First-principles data

Compound & Space group & Functional & Remark & Energy change from FM to the most stable non-FM ordering [meV per magnetic atom] \\
\hline
Ni3Cr4NbO12 & P1 & r2SCAN+U & the magnetic order is undecided & -36 \\